Q: What does r2SCAN give for 3 H added to a Si vacancy near the interface of a-SiO$_{2}$ deposited on a-InGaZnO$_{4}$ (1.8 Å into the amorphous SiO2 from interface 1) (remark: one site in one model; includes a wider rearrangement of the stack; the same calculation in HSE06 missed its lab check)?
A: The transition level above valence band of amorphous InGaZnO4 (+3/+1) is 0.02 eV.

Q: What does HISS give for 2 H added to a Ga vacancy near the interface of a-Al$_{2}$O$_{3}$ deposited on a-InGaZnO$_{4}$ (2.2 Å into the amorphous InGaZnO4 from interface 1) (remark: one site in one model; a metastable level in HSE06; the glass itself may hold the carrier; the passivant doesn't stay bonded at the defect; includes a wider rearrangement of the stack; an unsure charge correction; a broken-symmetry spin state; the same calculation in HSE06 missed its lab check)?
A: The transition level above valence band of amorphous InGaZnO4 (+5/+4) is 3.22 eV.

Task: estimate the HSE06 result for C on O's site near the interface of amorphous HfO2 on amorphous InGaZnO4 (3.7 Å into the amorphous InGaZnO4 from interface 2) (remark: one site in one model; a metastable level; includes a wider rearrangement of the stack; an unsure charge correction; this method missed its lab check).
Answer: transition level above valence band of amorphous InGaZnO4 (+5/+4) 1.04 eV